compound, space group, theory, remark, highest phonon wavenumber at q = 0 (without LO–TO splitting) [cm-1]
rhombohedral LaCaNS, "R3m, #160", r2SCAN, without LO-TO splitting, 399
cubic Ti8Sr7BaO24, "Pm-3m, #221", r2SCAN, has imaginary modes; without LO-TO splitting, 830
tetragonal NbTaFeO6, "P42nm, #102", r2SCAN+U, has imaginary modes; without LO-TO splitting, 875
monoclinic AlCl4, "C2/m, #12", r2SCAN+rVV10, without LO-TO splitting, 549